Calculations on a Si atom (bonded to 1 H at 1.46 Å and 3 O at 1.62 to 1.64 Å; bonded to the added H; 1.9 Å into the amorphous SiO2 from the interface) at a regular Si-Si bond with added H (charge 0; spin moment 1 μB; 0.5 Å into the Si from the interface) in a stack of model 3 of the SiO2/Si(001) interface with r²SCAN ΔSCF on HSE06 geometries (remark: atoms' shifts narrowly missed their lab check; one small model of the interface; the mean of any spin-split line; the passivant doesn't stay bonded at the defect; the named bond stays whole, and another breaks; the frozen core made Si's shifts 12% too large in test molecules) yield a ΔE_B(Si 2p) relative to the same atom in the defect-free system of 0.18 eV.